Simulation summary

formula & symmetry & case & method & Bader charge of the Mn atom (defect charge +1) [e] & Bader charge of the Mn atom (defect charge 0) [e] & Bader charge of the Mn atom (defect charge -1) [e] \\
\hline
cubic boron arsenide & F-43m & Mn_B defect & r2SCAN & 0.75 & 0.75 & 0.75 \\